First-principles data

Q: What does PBEsol ΔSCF on r2SCAN+rVV10 geometries give for a surface Ru atom (bonded to 9 Ru, and to Hf of the adsorbate; 0.1 Å below the adsorbate-free surface's top heavy atom) beside intact adsorbed Hf(OiPr)4 on clean Ru(0001) (areal coverage of 0.63 per square nanometer) (remark: its lab check passed, but had no case like this)?
A: The Ru 3d5/2 BE (vs. EF, one-point calibration to experiment) is 279.49 eV and the XPS chemical shift of Ru 3d5/2 from the substrate component is -0.50 eV.